gaseous Mo(NtBu)2Me, name: bis(tert-butylimido)(methyl)molybdenum by B2GP-PLYP-D3(BJ)//ωB97X-D3(BJ) (remark: not checked against measurements; a ground state's spin is unsure; spin-contaminated) -> vertical photodetachment energy of the anion 1.36 eV